Simulation summary

[transition-state theory on r²SCAN+rVV10] amorphous AlN network, reaction Al-N + H2S → Al-SH + H-N of one molecule with one Al-N bond, at one 1.81 Å bond picked for a low transition state and for a low product, with the attacked Al bonded to 4 N, and the leaving N to 4 Al at angles of 86°, 109° and 126° to the bond (remark: not checked against measurements; a learned potential made the glass; other bonds change too; the attacked bond doesn't fully break; no tunnelling or back reaction): lg A at 25 °C (prefactor A in s⁻¹, incl. ZPVE contribution) = 14.1, lg A at 400 °C (prefactor A in s⁻¹, incl. ZPVE contribution) = 13.6, lg A at 900 °C (prefactor A in s⁻¹, incl. ZPVE contribution) = 13.5